Computed values

crystal  space group  system  method  result
CuAl4  C2/m  (001) surface, 5.9 Å film  GGA-PBE  work function φ 4.39 eV
B2S2Te  I41md  -  MS2  theoretical widest gap in the density of states around E$_F$ 2.329 eV; theoretical HOMO-LUMO energy gap ΔE$_{HL}$ 2.329 eV
ordered Sc$_{0.5}$In$_{0.5}$N(010) surface  C2/m  6.5 Å film  r²SCAN  average nearest-neighbor distance ⟨d$_{NN}$⟩ 2.121 Å; separation of the film's two opposite outermost atomic planes 4.942 Å; shortest interatomic distance 2.036 Å
NaK$_2$Cl$_3$(110) surface  I4/mmm  12.4 Å film  LDA  theoretical smallest valence-to-conduction band gap at the same k-point 4.539 eV